According to HSE06 with spin–orbit coupling, CuAuSe4 [P2_1/m] has a thermoelectric power of the undoped crystal along its second-best conducting axis at 900 K of 269 μV K⁻¹.
According to r²SCAN+U, potassium hypochromate [Fmm2] has a single-axis rms displacement u_rms (K, 0 K) of 0.063 Å, a single-axis rms displacement u_rms (Cr, 0 K) of 0.043 Å and a single-axis rms displacement u_rms (O, 0 K) of 0.068 Å.
According to r²SCAN+rVV10 with HSE06 band edges, the cubic PbSe(111)/orthorhombic SrH2(001) interface (remark: this method missed its lab check) has a conduction-band offset (PbSe minus SrH2) of -2.09 eV.
According to r²SCAN+rVV10, Fr3AuCl2 [Immm] has a zz component of the Au electric-field-gradient tensor in its principal axis system of 0.74 ×10²¹ V/m², a gold electric field gradient (EFG) asymmetry parameter of 0.21, an Au quadrupolar coupling magnitude of 9.77 MHz and a frequency of the uppermost Au NQR line of 4.92 MHz.
At the HSE06 with spin–orbit coupling level, conduction electrons in Ca2BN2F [Pnma] shows a peak thermoelectric power factor per relaxation time at 600 K for a thermopower magnitude of 100 μV/K or more of 28 ×10¹⁰ W/(m K² s).
At the DFT (r2SCAN) level, RhPd2PtGe2 [Pmc2_1] shows a rhodium electric field gradient (EFG) asymmetry parameter of 0.87, a zz component of the Pt electric-field-gradient tensor in its principal axis system of -5.15 ×10²¹ V/m² and a platinum electric field gradient (EFG) asymmetry parameter of 0.91.
At the r²SCAN+rVV10 level, Ba5As3 [P6_3/mcm] shows a magnetic moment of 0.00 μB/atom.
At the DFT (r2SCAN) level, LiFe5O8 [P4332] shows a spin-wave bandwidth of 180 meV.
According to DFT (r2SCAN), Fe77B12Zr11 metallic glass (remark: a learned potential made the glass; the density missed its lab check) has a Young modulus of 126.824 GPa, a mean coordination by solid-angle shells of 12.170 and a mean bond length by solid-angle shells of 2.592 Å.
At the r²SCAN+rVV10 level, Ir-193 Mossbauer data on Ta2IrSe6 [C2/m] shows an Ir quadrupole splitting of 1.33 mm/s, a zz component of the Ir electric-field-gradient tensor in its principal axis system of 8.36 ×10²¹ V/m² and an iridium electric field gradient (EFG) asymmetry parameter of 0.45.
According to r²SCAN+rVV10, Au-197 Mossbauer data on AuAsTe2 [P4/mmm] has an Au quadrupole splitting of 0.12 mm/s.
At the r²SCAN+rVV10 level, cubic LaMg2(111) deposited on 6H SiC(0001)B shows a shortest nearest-neighbor distance across the interface of 2.32 Å and a dipole-induced potential shift at the interface of -1.86 eV.